First-principles data

compound  case  functional  average electron effective mass [m0]  experiment
6H-SiC  -1.5% strain applied along the [0001] axis  DFT (PBEsol)  0.43  unstrained SiC (6H, P63mc): electron mass = 0.61 m_e